DFT results

We ran RPBE on C diffusion along the coincidence interface of Rh(111) with bcc Ta(110) (matched at 6:5 surface cells, rotated by 19.5°, Ta strained by -0.4% and -2.4%) (remark: the same calculation in r2SCAN missed its lab check; an idealized interface; metastable, as the host can rebuild around the defect; the defect probably lies lower away from the interface) and found that its Arrhenius activation energy for diffusion along [-101], including any point-defect formation term is 0.85 eV, its Arrhenius activation energy for diffusion along [1-21], including any point-defect formation term is 0.85 eV, its minimum activation energy over directions, referenced to bulk diffusion is -0.69 eV and its Ea,gb(min) − Ea,bulk + ΔE_seg is -1.56 eV.
When ZrSSe (S/Zr/Se, bottom to top) atop monolayer ZrS2, AbC AcB stacking (sites lettered from the bottom, anions in capitals, strained to a common lattice) is calculated with optB86b-vdW (remark: not checked against measurements), the vacuum-aligned VBM (upper-side vacuum) is -5.900 eV and the CBM energy referenced to the top-surface vacuum level is -5.402 eV.
We ran HSE06 + one-dimensional multiphonon theory on a vacancy on the Si sublattice neighboring a H interstitial in alpha-quartz silica (No. 154) (net spin 1 μB at charge 0 and 0 μB at charge -1, in a metastable form at charge -1) (remark: depends on where the coupling is taken; such values missed their lab check badly, and real capture can be far faster) and found that its electron capture cross section by direct multiphonon emission at room temperature for the defect in charge state 0 is 1.4e-20 cm², its electron capture cross section by direct multiphonon emission at 150 K for the defect in charge state 0 is 1.2e-20 cm², its electron capture cross section by direct multiphonon emission at 450 K for the defect in charge state 0 is 2.4e-20 cm², its electron trapping coefficient at room temperature via direct multiphonon emission, trap charge state 0 prior to capture is 2.3e-13 cm³/s and its activation energy of the electron capture cross-section near 300 K, charge state 0 is 0.02 eV.
When the recoil ejection of Si from the surface of Si(111), with one F on each top Si atom (kick along the outward normal to the Si atom, which has 4 Si-Si bonds to the surface and lies 2.36 Å below the highest atom, 1.15 nm² cell at 0 K) is calculated with DFT (r2SCAN) (remark: on a coarse k-mesh that may miss the band edges), the theoretical slab Eg before the momentum kick is 1.34 eV.
When an added F atom (bonded to 1 Al at 1.83 Å and 1 Ga at 2.02 Å with an angle of 147°; 0.3 Å into the amorphous Al2O3 from the interface) at a Ga dangling bond (backed by three As) with added F (charge 0; 0.6 Å into the In0.5Ga0.5As from the interface) in a stack of Al2O3 on (110) In0.5Ga0.5As is calculated with PBEsol ΔSCF on HSE06 geometries (remark: atoms' shifts narrowly missed their lab check; one small model of the interface; the alloy is an ordered stand-in), the F 1s line position on the binding-energy scale (In0.5Ga0.5As VBM at zero, calibrated to one measured line) is 685.52 eV.
When the etch step *HfF + HF(g) → *HfF-F + H (on 1 O), where F is shared with Hf (HF splitting its H-F bond; once the site has reacted with 1 HF) on clean (-111)-oriented slab of monoclinic HfO2 (1.31 nm² cell) is calculated with ωB97M-V//r2SCAN+rVV10 (remark: not checked against measurements; a higher saddle may lie on the way; the saddle covers only a later part of the step; the saddle covers only part of the step), the Ea,rev is 0.07 eV.
When an O atom (bonded to 3 In and 1 Zn; 3.29 Å from the defect) at an O vacancy holding one H (charge -1; as H on metal; the missing O was bonded to 4 In; nearest metals In at 2.0 Å, In at 2.5 Å, In at 2.5 Å, Ga at 2.7 Å and In at 3.2 Å) in non-crystalline In–Ga–Zn oxide with [In]:[Ga]:[Zn] = 10:1:1 is calculated with DFT (r2SCAN) (remark: such values missed their lab check; a learned potential made the glass; it may ionize in a larger cell; metals trap two of the electrons, and in HSE06 such forms are almost never as stable as charge +1; includes a lasting rearrangement of the glass; the sign means little, as η is near 1), the ¹⁷O quadrupolar coupling constant C_Q is -2.06 MHz and the η (EFG) is 0.93.
When the reaction CBr4(g) → CBr3* + Br* (dissociative adsorption; CBr3 goes to the P atom and Br to the In atom) at two top atoms that face each other across a trough (bare In and bare P) on clean InP(110) (1.47 nm² cell) is calculated with transition-state theory on RPBE//r2SCAN+rVV10 (remark: r2SCAN+rVV10 missed its lab check on barriers; its electronic state is in doubt), the log10 of the reaction rate per free site in s⁻¹ from the gas at 1 Torr and 400 °C is -6.0, the log10 of the reaction rate per free site in s⁻¹ from the gas at 1 Torr and 550 °C is -4.5 and the log10 of the reaction rate per free site in s⁻¹ from the gas at 1 Torr and 700 °C is -3.3.
When centrosymmetric tetragonal P42/nmc HfO2 with Se on 3.12% of the anion positions (stress-free, Hf32O62Se2 cell) is calculated with DFT (PBEsol) (remark: not checked against measurements; the tetragonal cell is distorted, and is tetragonal only on average), the tr(ε∞)/3 is 5.34.
When the band of the bend of CH bonded to two C (the 6th highest in wavenumber of 6 such; 2 modes per cell) at the reacting site after the step RuCp2 → Ru(C5H5)* + C5H5* on bare Al(111) (1.1 nm² cell) is calculated with r2SCAN+rVV10 (remark: not checked against measurements; the product may have lower forms), the IR intensity per cell with the field normal to the surface is 37 km/mol.
We ran r2SCAN with half a core hole on an O atom (neighbours Ga at 1.82 Å (which has 4 O), Zn at 1.97 Å (4 O), Zn at 2.02 Å (5 O), Zn at 2.03 Å (5 O)) in non-crystalline In–Ga–Zn oxide with [In]:[Ga]:[Zn] = 5:1:6 (defect-free, quenched sample 7, rearranged to a lower form, 1 eV broadening, energy scale calibrated to ZnO's measured peak) (remark: such values missed their lab check; a learned potential made the glass) and found that its oxygen K-edge photoabsorption onset (defined by σ reaching 0.25 Mb) is 532.92 eV, its O K-edge XAS centroid (528–548 eV) is 538.92 eV and its O K-edge NEXAFS peak energy (sole peak) is 536.7 eV.
We ran r2SCAN+rVV10 on rev-vdW-DF2 geometries on an ordered monolayer of the carboxylic acid C13H26O2 (R-COOH → RCOO* + ½ H2, R = dodecyl) on (110) face of bare copper (remark: not checked against measurements; a thicker slab binds a little more weakly; a small difference, which magnifies errors) and found that its ΔE_rxn per additional molecule for a coverage change from 3.72 to 4.46 nm⁻² (exothermic if negative) is -2.6 eV and its ΔE_rxn per additional molecule for a coverage change from 4.46 to 5.58 nm⁻² (exothermic if negative) is -2.2 eV.
We ran harmonic transition-state theory on optB88-vdW//rev-vdW-DF2 on RuF5* → RuF4* + F* on Ru(0001) precovered with 5.9 CH3/nm² (1.02 nm² cell) (remark: the same calculation in rev-vdW-DF2 missed its lab check on clean surfaces' barriers; may be too fast, as any rise to the separated fragments isn't counted) and found that its log₁₀ of the forward rate constant kf (s⁻¹) at 200 °C is 6.4, its log₁₀ of the forward rate constant kf (s⁻¹) at 300 °C is 7.6, its log₁₀ of the forward rate constant kf (s⁻¹) at 400 °C is 8.4 and its base-10 logarithm of the reaction probability per incident gas molecule at 300 °C, if not blocked by the layer is 0.0.
We ran transition-state theory on r2SCAN+rVV10 on a stepped Ag(100) surface with a single Ir adatom at a close-packed step (remark: this method missed its lab check on barriers; the adatom is metastable, as it's lower once it enters or rearranges the surface; the prefactor is assumed, and may be tenfold off) and found that its rate constant k(25 °C) per path for descent of the step by the exchange mechanism is 1.3e+08 s⁻¹, its rate constant k(100 °C) per path for descent of the step by the exchange mechanism is 1e+09 s⁻¹, its rate constant k(250 °C) per path for descent of the step by the exchange mechanism is 1e+10 s⁻¹ and its rate constant k(400 °C) per path for descent of the step by the exchange mechanism is 3.8e+10 s⁻¹.
When interstitial C near the interface of amorphous HfO2 on amorphous InGaZn4O7 (1.7 Å into the amorphous InGaZn4O7 from interface 2, bonded to 3 O at charge +4, bonded to 2 O + 1 Zn at charge +2) is calculated with DFT (r2SCAN) (remark: one site in one model; one charge is only metastable; not converged with the cell's size; the same calculation in HSE06 missed its lab check), the +4/+2 trap level above the valence band edge of amorphous InGaZn4O7 is 2.49 eV.
We ran DFT (r2SCAN) on a Ga atom (bonded to 4 O; 1.93 Å from the defect) at an O vacancy (charge +2; the missing O was bonded to 1 In, 1 Ga and 1 Zn; nearest metals Ga at 1.9 Å, Zn at 2.1 Å, In at 3.0 Å, In at 3.1 Å and In at 3.4 Å) in non-crystalline In–Ga–Zn oxide with [In]:[Ga]:[Zn] = 1:2:1 (remark: not checked against measurements; a learned potential made the glass; the structure isn't a minimum in HSE06; includes a lasting rearrangement of the glass; without the cell's charged background, about 0.2 eV higher per unit of positive charge; with the core hole its sign may differ) and found that its Ga 1s binding energy shift in the initial-state approximation, relative to the Ga mean in the pristine film is 0.79 eV and its initial-state Ga 1s core-level binding energy shift relative to the same atom in the defect-free structure is 0.58 eV.
When the reaction CH3OH* → CH2OH* + H* on Mo(321) precovered with 1.8 acac per nm² (1.67 nm² cell, acac: acetylacetonate) is calculated with optB88-vdW//rev-vdW-DF2 (remark: the same calculation in rev-vdW-DF2 missed its lab check on clean surfaces' barriers; the layer has a lower arrangement that the search missed; the clean surface's cell may differ in width), the change in transition-state energy from the clean surface, with both energies relative to the gas is -0.03 eV.
When In-doped antipolar orthorhombic Pbca ZrO2 with 6.25% In on the cation sites and 1.56% charge-compensating O vacancies on the O sites (clamped to the polar phase's (111) plane at +2% biaxial strain, in its own lowest orientation, one quasi-random Zr30In2O63 cell) is calculated with r2SCAN+rVV10, the mean Bader charge on In atoms is 2.00 e, the mean Bader charge on Zr atoms is 2.69 e and the mean Bader charge on O atoms is -1.34 e.
When atomic Cl adsorbed on Co/Si-terminated CoSi(100) precovered with 6.8 CH3 per nm² (1.17 nm² cell) is calculated with rev-vdW-DF2 (remark: this method missed its lab check on clean surfaces), the binding energy to the surface (negative if bound) is -3.07 eV and the E_ads − E_ads(clean surface), positive if weaker is 0.38 eV.
When CH3NC adsorbed on the Al/Ru termination of RuAl(110) is calculated with optB88-vdW//rev-vdW-DF2 (remark: the same calculation in rev-vdW-DF2 missed its lab check), the formation energy referenced to gas-phase CH4, NH3 and H2 is 1.89 eV.
When SiHCl3* dissociation into SiCl3* and H* on the Si-terminated (112) surface of tetragonal MoSi2 with 6.5 preadsorbed Br atoms per nm² (1.24 nm² cell) is calculated with optB88-vdW//rev-vdW-DF2 (remark: the same calculation in rev-vdW-DF2 missed its lab check on clean surfaces' barriers; the surface itself rearranges; the layer rearranges into a lower form than its reference; the layer has a lower arrangement that the search missed; counts from the reactant's rearranged layer; the top may be too high, as its layer is in a higher form than the reactant's), the barrier height from the adsorbed reactant to the transition state is 1.65 eV.
We ran DFT-LDA on the AbbA BaaB-stacked GaSe-type In2SSe bilayer, upper layer Se-In-In-S and lower layer S-In-In-Se from the bottom (sites lettered from the bottom, anions in capitals) (remark: not checked against measurements) and found that its interlayer distance between facing atomic planes is 2.975 angstrom, its interlayer shear phonon frequency with the layers treated as rigid is 12.8 cm⁻¹ and its LB mode frequency (rigid-layer approximation) is 26.4 cm⁻¹.
When the elementary step SiI2N(C(CH3)(NCH3))(CH3)* → I* + SiIN(C(CH3)(NCH3))(CH3)* on Ni/Si-terminated NiSi(010), axis setting b < a < c is calculated with rev-vdW-DF2, the TS Si···I distance (bond cleavage) is 3.35 angstrom, the magnitude of the imaginary vibrational wavenumber at the saddle point, slab kept rigid is 4 cm⁻¹, the net charge on the adsorbate at the saddle point (Bader partitioning) is -1.52 e and the ZPE correction to the forward barrier is -0.01 eV.
When cubic SrF2 (strontium fluoride) (No. 225) (fluorite-type structure, in tension along [100], other stresses relaxed) is calculated with DFT (r2SCAN) (remark: not checked against measurements; in r2SCAN an instability sets in before the peak), the engineering strain corresponding to the ideal tensile strength is 50 %.
We ran DD-PBE0 on HSE06 geometries on a substitutional Ga impurity at the Al site neighboring a H interstitial in AlN (aluminum nitride) (charge 0, spin 1/2, about Cs symmetry, nucleus: Al with 4 N at 1.90 to 1.92 Å and 1 H at 1.97 Å, 1.97 Å from the atom with the most spin, mean of 2 alike) (remark: this charge is never the stable one) and found that its ²⁷Al quadrupolar coupling constant is 2.20 MHz and its net unpaired spin inside the atomic Voronoi polyhedron is 0.004 electrons.
When gaseous BBr3(NHMe2) (name: tribromo(dimethylamine)boron) is calculated with r2SCAN-D4//ωB97X-D3(BJ) (remark: not checked against measurements), the first vertical ionization energy is 8.86 eV, the ionization energy (adiabatic) is 8.74 eV, the adiabatic electron affinity EA_ad (anion fragments into a weakly bound complex) is 0.71 eV and the vertical detachment energy of the anion (weakly bound fragments) is 3.14 eV.
When antisite C on the Si sublattice neighboring a vacancy on the Si sublattice in 4H-silicon carbide (on the hexagonal site of Si and the hexagonal site of Si, net spin 1 μB at charge +1 and 0 μB at charge 0) is calculated with HSE06 + one-dimensional multiphonon theory (remark: the same atoms are lower as another defect; may be a broken-symmetry spin state; the spin is unsure; the carrier changes its orbital on the way; near or past the s-wave limit, so it only shows fast capture; such values missed their lab check badly, and real capture can be far faster), the direct multiphonon-emission cross section for valence-band hole capture at room temperature, q = 0 is 4.7e-14 cm², the direct multiphonon-emission cross section for valence-band hole capture at 150 K, q = 0 is 6.9e-14 cm², the direct multiphonon-emission cross section for valence-band hole capture at 450 K, q = 0 is 3.6e-14 cm², the hole capture coefficient Cp at room temperature by direct multiphonon capture, initial charge state 0 is 4.3e-07 cm³/s and the activation energy of the hole capture cross section near 300 K for charge state 0 is -0.02 eV.
We ran RPBE//rev-vdW-DF2 on an adlayer of CH3O on Al/Cu-terminated η2-CuAl(001) (axes b < c < a) (1.23 nm² cell) (remark: not checked against measurements; the surface itself rearranges; at best metastable in rev-vdW-DF2; may be far too high, as forms that rebuild the surface were set aside) and found that its adlayer formation energy per adsorbate at 8.1 nm⁻², from CH4(g), H2O(g) and H2(g) is 0.63 eV.
We ran HISS + one-dimensional multiphonon theory with HSE06 coupling on a H interstitial in AlAs (aluminum arsenide) (net spin 1 μB at charge 0 and 0 μB at charge -1) (remark: one charge is never the lowest (negative U); from an extrapolated curve; other routes probably dominate; such values missed their lab check badly, and real capture can be far faster) and found that its direct multiphonon-emission cross section for valence-band hole capture at room temperature, q = -1 is 2e-17 cm².
We ran r2SCAN+rVV10 on a freestanding HfO2 membrane with (111) faces and 6 cation layers, derived from the polar oIII polymorph (Pca2_1) (polar axis c, with 1 × (OH⁻ added on the positive face and H⁺ added on the negative face), doped with 2 Gd for Hf and 1 O vacancy per 45 Å² cell, dopants in the outermost cation layer at the polarization's positive face) (remark: not checked against measurements; includes a lasting rearrangement of the host; sensitive to the arrangement of H; the k-mesh can miss a band edge; 4f levels left out) and found that its ionization energy (IE) of the surface toward which the polarization points is 5.95 eV, its ionisation potential at the negatively polarised face is 6.30 eV, its EA of the positively polarized surface is 1.20 eV, its electron affinity χ of the negatively poled surface is 1.56 eV and its theoretical energy band gap (counting any surface states) is 4.74 eV.
When HI adsorbed on Si-terminated IrSi(011) (axes b < a < c) carrying 8.9 preadsorbed I per nm² (1.57 nm² cell) is calculated with rev-vdW-DF2 (remark: this method missed its lab check on clean surfaces), the binding energy to the surface (negative if bound) is -0.32 eV.
We ran ωB97M-V/SMD//B3LYP-D4 on the second transition state of HF2⁻-induced Si-O bond cleavage, with NH4⁺ present, in the SiO2 cluster model Si(OSiH3)3-OSiH3 in aqueous solution (3 further explicit waters, etchant at 1 mol/L, its parts already together, associative path; at this point: Si-O breaks and 2 H transfers) and found that its Si–O(leaving group) Wiberg bond index is 0.39, its IAO charge on the central Si atom is 1.90 e and its leaving-oxygen IAO charge is -0.91 e.